First-principles data

cubic boron arsenide in F-43m, Ge_B at the B core of the 30° Shockley partial dislocation, Burgers vector 1/6⟨112⟩, line along ⟨110⟩, glide plane (111), core structure: glide set, with its core atoms paired along the line, one defect per 13.5 Å of line / r2SCAN meta-GGA (remark: this method missed its lab check in Si; the clean dislocation would itself be charged; includes the potential of a charged line, which depends on the cell) / binding energy to the dislocation in charge state +1 (positive = attractive) 0.98 eV
cubic niobium in Im-3m, interstitial carbon atom at the 1/2⟨111⟩ edge dislocation, b = 1/2⟨111⟩, line direction ⟨112⟩, slip plane (110), defect spacing of 8.0 Å along the line / DFT (PBEsol) (remark: the same calculation in r2SCAN missed its lab check in other metals) / defect–dislocation binding energy, positive for attraction 0.41 eV
cubic platinum in Fm-3m, Pt-site Sb impurity at the 60° dislocation (b = 1/2⟨110⟩), b = 1/2⟨110⟩, line direction ⟨110⟩, slip plane (111), defect spacing of 8.3 Å along the line / r2SCAN on PBEsol geometries (remark: this method missed its lab check in other metals) / defect–dislocation binding energy, positive for attraction 0.73 eV
cubic gallium arsenide in F-43m, substitutional Ni on the Ga site at a perfect screw dislocation, Burgers vector 1/2⟨110⟩, line along ⟨110⟩, core structure: glide set, reconstructed with a double period, one defect per 16.0 Å of line / r2SCAN meta-GGA (remark: this method missed its lab check in Si) / defect–dislocation binding energy at E_F = E_V + 0.14 eV, positive for attraction 0.53 eV / defect–dislocation binding energy at E_F = E_V + 0.79 eV, positive for attraction 0.54 eV
cubic tungsten in Im-3m, W-site Ar impurity at the edge dislocation (b = 1/2⟨111⟩), b = 1/2⟨111⟩, line direction ⟨112⟩, slip plane (110), defect spacing of 7.7 Å along the line / r2SCAN on PBEsol geometries (remark: this method missed its lab check) / defect–dislocation binding energy, positive for attraction 3.30 eV
AlAs in F-43m, interstitial H at the Al core of the 90° Shockley partial, Burgers vector 1/6⟨112⟩, line along ⟨110⟩, glide plane (111), core structure: glide set, with the double-period reconstruction, one defect per 16.1 Å of line / dielectric-dependent r2SCAN hybrid on r2SCAN geometries (remark: the same calculation in r2SCAN missed its lab check in Si; includes the potential of a charged line, which depends on the cell) / binding energy to the dislocation (positive = attractive) for a mid-gap Fermi level, charge state +1 at the core and -1 in the bulk 2.29 eV
cubic tantalum in Im-3m, osmium replacing tantalum at the 71-degree mixed (1/2)⟨111⟩ dislocation, b = 1/2⟨111⟩, line direction ⟨111⟩, slip plane (110), defect spacing of 8.5 Å along the line / RPBE on PBEsol geometries (remark: the same calculation in r2SCAN missed its lab check) / defect–dislocation binding energy, positive for attraction 0.22 eV
cubic silicon in Fd-3m, substitutional W on the Si site at a perfect screw dislocation, Burgers vector 1/2⟨110⟩, line along ⟨110⟩, core structure: glide set, reconstructed with a double period, one defect per 15.4 Å of line / r2SCAN meta-GGA (remark: this method missed its lab check) / defect–dislocation binding energy at E_F = E_V + 0.21 eV, positive for attraction 0.97 eV / defect–dislocation binding energy at E_F = E_V + 0.57 eV, positive for attraction 0.97 eV
CdTe in F-43m, interstitial Na at the Cd core of the Frank partial of interstitial type, Burgers vector 1/3⟨111⟩, line along ⟨110⟩, fault plane (111), lowest core structure found, one defect per 18.5 Å of line / dielectric-dependent r2SCAN hybrid on r2SCAN geometries (remark: the same calculation in r2SCAN missed its lab check in Si; the core shifts or is rebuilt, so it depends on the defects' spacing; includes the potential of a charged line, which depends on the cell) / binding energy to the dislocation in charge state +1 (positive = attractive) 0.51 eV
hexagonal aluminum nitride in P6_3mc, O substituting for N at a c-type threading screw dislocation (TSD), b = [0001], line direction [0001], lowest-energy core found, one defect every 10.0 Å along the line / dielectric-dependent r2SCAN hybrid on r2SCAN geometries (remark: the same calculation in r2SCAN missed its lab check in Si) / binding energy to the dislocation in charge state +1 (positive = attractive) 1.70 eV
cubic germanium in Fd-3m, Ge interstitial at the perfect screw (0°) dislocation, Burgers vector 1/2⟨110⟩, line along ⟨110⟩, core structure: glide set, reconstructed with a double period, one defect per 16.1 Å of line / dielectric-dependent r2SCAN hybrid on r2SCAN geometries (remark: the same calculation in r2SCAN missed its lab check in Si; an electronic state is unsure; the clean core has a lower form) / binding energy to the dislocation in charge state 0 (positive = attractive) 2.61 eV
hexagonal silicon carbide in P6_3mc, O interstitial at the C-core 90° basal Shockley partial dislocation, 4H polytype, Burgers vector 1/3⟨1-100⟩, line along ⟨11-20⟩, glide plane (0001), core structure: glide set, with the double-period reconstruction, one defect per 12.3 Å of line / HSE06 on r2SCAN geometries (remark: the same calculation in r2SCAN missed its lab check in Si; the core shifts or is rebuilt, so it depends on the defects' spacing) / binding energy to the dislocation (positive = attractive) for a mid-gap Fermi level, charge state +1 at the core and 0 in the bulk 4.47 eV / binding energy to the dislocation in charge state -2 (positive = attractive) 2.89 eV